DFT results

formula; symmetry; case; functional; remark; result
thermal ALD of RuSi on Ru/Si-terminated CsCl-type RuSi(110) from RuF5, then SiH2Cl2; -; doses: 10 Pa for 2 s then 100 Pa for 10 s, with 5 s purges; a mean-field microkinetic model on RPBE//rev-vdW-DF2 (worse than guessing on published processes); "this model missed its lab check; some by-products' volatility is assumed; saturation is unsure, as dense layers rebuild the surface; no growth of RuSi; that may be false, as this functional puts deposition too far uphill"; "net per-cycle Ru growth at 100 °C 0.00 atoms/nm²; net per-cycle Si growth at 100 °C 0.00 atoms/nm²"
dissociative electron attachment to gas-phase IrCl2 yielding IrCl⁻ + Cl; -; -; ωB97M-V//ωB97X-D3(BJ); "not checked against measurements; a ground state's spin is unsure"; thermodynamic energy threshold E_thr at 0 K 2.16 eV
amorphous InGaZnO_x (In/Ga/Zn molar ratio 4/2/3); -; "In atom (bonded to 6 O; 2.50 Å from the defect) at interstitial H (charge -1; as a hydroxyl; nearest metals Zn at 2.5 Å, In at 2.5 Å, In at 2.5 Å, In at 2.7 Å and Zn at 2.9 Å)"; HSE06 on r2SCAN geometries; "such values missed their lab check, which had only other elements; a learned potential made the glass; it may ionize in a larger cell; metals trap two of the electrons, and in HSE06 such forms are almost never as stable as charge +1"; quadrupole coupling constant C_Q of ¹¹⁵In -239 MHz
wurtzite ZnO; P63mc; Hf on Zn's site, charge +2, no free-carrier scattering, 1e20 defects/cm³; HSE06 (partly with r2SCAN force constants) + T-matrix and Boltzmann transport; "the same calculation in r2SCAN missed its lab check on dopants that give free carriers; the defect's scattering is probably a little low; the change in the bonds probably reaches beyond the atoms calculated; the longest shear waves are probably too slow"; "⟨τph-def⁻¹⟩ at 0.5 THz (IFC perturbation only) 0.38 ns⁻¹; ⟨τph-def⁻¹⟩ at 1 THz (IFC perturbation only) 4.3 ns⁻¹"
interstitial O at the Σ5 (210)[001] symmetric tilt grain boundary in fluorite NiSi2; -; one solute atom per 1.30 nm²; PBEsol; "not checked against measurements; the cut leaves faces that lie above the crystal's plain ones"; Rice-Wang change in work of separation per solute atom, solute at its most stable site on either fracture surface (negative if embrittling) -1.22 eV
β-silicon nitride; -; interstitial N (N_{i}), charge +2, spin 1/2, about Cs symmetry, nucleus: N with 3 Si at 1.68 to 1.76 Å, 3.35 Å from the atom with the most spin, mean of 2 alike; r2SCAN on HSE06 geometries; in a test radical the isotropic part was over 25% off the all-electron value; "¹⁴N Fermi contact hyperfine constant 3.66 MHz; dipolar hyperfine coupling T of ¹⁴N (A∥ = A_iso + 2T) 1.53 MHz"
InGaZnO4 in a low-density amorphous state at 5.53 g/cm³; -; "O atom (neighbours Ga at 1.83 Å (which has 4 O), Zn at 1.91 Å (3 O), Zn at 1.91 Å (4 O); 2.93 Å from the defect) at an O vacancy holding two H (charge +1; as two H on metals; the missing O was bonded to 1 Ga and 2 Zn; nearest metals Zn at 1.8 Å, Ga at 2.2 Å, Zn at 2.5 Å, Zn at 3.3 Å and Ga at 3.7 Å)"; r²SCAN; "a learned potential made the glass; the structure isn't a minimum in HSE06; this form is never the stable one in HSE06"; "one-third of the trace of the ¹⁷O hyperfine tensor -8.9 MHz; ¹⁷O hyperfine principal value (smallest in magnitude) 3.9 MHz; principal ¹⁷O HFCC (middle in magnitude) 4.2 MHz; principal value of A(¹⁷O) with the largest magnitude -34.6 MHz"
Si(100)-(2×1), with one H on each dimer atom; -; band of the bend of SiH bonded to three Si (4 modes per cell) at the reacting site before the step Si-H* + MoO2Cl2 → Si-MoO2Cl* + HCl, 1.2 nm² cell; PBEsol; -; intensity-weighted harmonic frequency ΣI_iω_i/ΣI_i 583 cm⁻¹